{"formula": "2D GeSe (monolayer, SnS prototype)", "case": "ε_armchair = +4%, zigzag axis fixed, relaxed from a polar configuration", "xc": "r2SCAN+rVV10", "remark": "not checked against measurements", "2D membrane stress in the armchair (AC) direction (+ tensile, − compressive) [N/m]": 0.59, "2D normal stress along the zigzag axis (tension positive, compression negative) [N/m]": 0.73}